We ran MS-B86bl on VTiZrSe6 in Cm and found that its average DOS within approximately ±0.2 eV of the Fermi level is 0.373 states/eV per atom, its spin polarization ratio near the Fermi energy is 63.13 % and its maximum spin magnetic moment on a single atom is 1.423 Bohr magnetons. We ran WC on SnS in Pm-3m and found that its average DOS within approximately ±0.2 eV of the Fermi level is 0.522 states/eV per atom and its average band velocity magnitude at EF is 6.575 10⁵ m/s. We ran LDA on Sb2Te3 in R-3m (using the Pt2Te3 cell parameters) (remark: doubtful) and found that its average DOS within approximately ±0.2 eV of the Fermi level is 0.384 states/eV per atom. When SiGe3C in Imm2 is calculated with r²SCAN, the average DOS within approximately ±0.2 eV of the Fermi level is 0.030 states/eV per atom.